First-principles data

rhombohedral MgSnSe$_{2}$ (R$\bar{3}$m) / PET-OMAD-S (machine-learned potential) / bulk modulus K 57 GPa
tetragonal ordered Mg$_{0.4}$Cd$_{0.2}$Zn$_{0.4}$Se (I$\bar{4}$m2) / MACE-MPA-0 (machine-learned potential) / bulk modulus K 48 GPa